When PbMn2Cl6 (lead manganese chloride) (P-31m) (-1% uniaxial strain along [0001]) is calculated with PET-OMat-S (machine-learned potential), the energy relative to the unstrained cell is 0.217 meV/atom and the uniaxial stress, positive in tension is -0.263 GPa.
When NbSn3Se8 (P3m1) is calculated with hybrid DFT (HSE06) (remark: doubtful: it includes the strain energy of another functional's geometry), the formation energy is -0.48 eV/atom.
When VTe (Cmcm) (-1.2% uniaxial strain along [100]) is calculated with hybrid DFT (HSE06), the magnetic moment is 0.00 μB/atom.
When PuIn2 intermetallic (Fd-3m) is calculated with DFT (PBEsol), the density of states within about 0.2 eV of the Fermi level is 2.440 states/eV per atom, the spin polarisation near the Fermi level is 83.15 % and the largest spin moment on one atom is 5.436 μB.
We ran hybrid DFT (HSE06) on Ca6SnSiO2 (P4/mmm) (P4/mmm order with 67% unlike pairs) and found that its density is 3.209 g/cm³ and its mean distance to the nearest neighbour is 2.579 Å.
We ran PET-OMat-S (machine-learned potential) on C14 TaCo2 (P63/mmc) (+1.2% biaxial strain in the (10-10) plane) and found that its energy relative to the unstrained cell is 4.406 meV/atom and its mean in-plane stress, positive in tension is 4.532 GPa.
We ran RPA@r²SCAN on V2Mn3Co (R-3m) and found that its formation energy is -0.07 eV/atom.
When C2Br3N (Cmc21) (at 3 GPa) is calculated with HISS, the computed smallest direct gap is 4.504 eV and the hole mass (harmonic mean over directions) is 1.181 m_e.
When Pu4LaCo3 (I4/mcm) is calculated with DFT (r2SCAN) (remark: doubtful; without LO-TO splitting), the highest zone-center phonon is 155 cm-1.
We ran DFT (PBEsol) on PbReF6 (lead rhenium fluoride) (R-3m) and found that its bulk modulus is 64 GPa.
We ran DFT (r2SCAN) on MgSc2SnO6 (magnesium scandium tin oxide) (P-6m2) and found that its computed band gap is 1.65 eV.
When TaSn2S2Se4 (C2/m) (+0.75% shear strain between [010] and [100]) is calculated with r²SCAN+D3(BJ), the mean distance to the nearest neighbour is 2.577 Å, the shortest distance from S to its first shell of neighbours is 2.558 Å and the longest distance from S to its first shell of neighbours is 2.610 Å.
We ran r²SCAN+D3(BJ) on SiSe2 (silicon diselenide) (P-3m1) and found that its hole mass (harmonic mean over directions) is 0.369 m_e.
We ran DFT (PBEsol) on Cd2Zn3Se3Te2 (R3m) and found that its formation energy is -0.48 eV/atom.
We ran DFT (PBEsol) on Sr2Pt6Si (C2/m) (+1.5% uniaxial strain along [100]) and found that its density of states within about 0.2 eV of the Fermi level is 0.335 states/eV per atom, its energy relative to the unstrained cell is 2.002 meV/atom and its uniaxial stress, positive in tension is 2.397 GPa.
When CrPd2O6 (chromium palladium oxide) (C2/m) (no spin) is calculated with TASK, the computed band gap is 0.00 eV.
We ran hybrid DFT (HSE06) on LiCa2AgCl6 (R3) (at 2 GPa) and found that its volume is 23.6 Å³/atom.
When δ-gallium selenide (+1.5% shear strain between [1-100] and [11-20]) is calculated with rev-vdW-DF2, the electron effective mass is 0.10 m_e. Experimentally, unstrained GaSe (phase not stated) has an electron mass of 0.5 m_e (in the basal plane).
When Ti3Al (trititanium aluminide) (Pm-3n) is calculated with DFT (r2SCAN), the longitudinal speed of sound in a polycrystal is 6.768 km/s, the transverse speed of sound in a polycrystal is 3.692 km/s and the elastic Debye temperature is 480.0 K. When Ti0.75Al0.25 (alloy, α2) is measured, the Debye temperature is 495 K (calorimetric, low-temperature calorimetry).
When HfZr2Pt4Bi4 intermetallic (I-42m) is calculated with DFT (r2SCAN), the hole mass (harmonic mean over directions) is 0.426 m_e.
When Nb2TiMo (P4/mmm) is calculated with DFT (r2SCAN), the volume is 17.1 Å³/atom.
When Ca2BiI (calcium bismuth iodide) (P3m1) is calculated with DFT-LDA, the lowest optical phonon at the zone centre (negative if imaginary) is 50.70 cm⁻¹.
When AlMnSb2O8 (Cmmm) (on the lattice of CrMnSb2O8) is calculated with DFT (PBEsol), the density of states within about 0.4 eV of the Fermi level is 0.189 states/eV per atom, the spin polarisation near the Fermi level is 75.57 % and the largest spin moment on one atom is 3.569 μB.
When Hf4C2AsS (P-6m2) is calculated with DFT (r2SCAN), the lattice constant a is 3.401 Å, the lattice constant c is 12.19 Å, the density is 11.49 g/cm³ and the mean distance to the nearest neighbour is 2.399 Å.
We ran r²SCAN+D3(BJ) on C18H10Cl2O2Se2 (P-1) (at 4 GPa) (remark: doubtful) and found that its hole mass (harmonic mean over directions) is 4.049 m_e.
We ran HSE12 on Sn2ZrPbO6 (tin zirconium lead oxide) (P4mm) and found that its computed smallest direct gap is 3.632 eV.
We ran DFT (r2SCAN) on Ru4CuAl3 intermetallic (R-3m) and found that its formation energy is -0.42 eV/atom.
We ran DFT-LDA on ordered Ta0.5Nb0.5C (P2/m) (P2/m order) (remark: doubtful: it includes the strain energy of another functional's geometry) and found that its formation energy is -0.66 eV/atom.
When AgIn3Sb3 (I4mm) (at 1.5 GPa) is calculated with BEEF-vdW, the density of states within about 0.2 eV of the Fermi level is 0.492 states/eV per atom.
When hexagonal plutonium sesquioxide (+1.2% uniaxial strain along [11-20]) is calculated with DFT (PBEsol), the mean transverse strain is -0.483 %.
When Sc5GaAs6 (scandium gallium arsenide) (P4/mmm) is calculated with PET-OMAD-S (machine-learned potential), the elastic constant C44 is 23.79 GPa, the Poisson's ratio (Hill average) is 0.283, the longitudinal speed of sound in a polycrystal is 5.200 km/s, the transverse speed of sound in a polycrystal is 2.859 km/s and the elastic Debye temperature is 350.4 K.
When Nb2Co4Pt3 intermetallic (P-3m1) is calculated with DFT (r2SCAN), the magnetic moment is 0.81 μB/atom.